DFT results

Crystal & Symmetry & Case & Method & Result & experimental value \\
\hline
tetragonal GaN4Sc2Y & I4/mmm & - & DFT (PBEsol) & computed lowest direct bandgap 0.436 eV & - \\
rhombohedral Bi3SbTe6 & R3m & -1% biaxial strain in the (0001) plane & PET-MAD-S 1.6+D3(BJ) (machine-learned potential) & average volume per atom 34 Å3/atom & - \\
trigonal Al2As6B3Ga & P3m1 & - & HSEsol & computed lowest direct bandgap 0.879 eV & - \\
bcc W & - & - & r2SCAN meta-GGA & B_0 332 GPa & bulk modulus 311 GPa (293 K) \\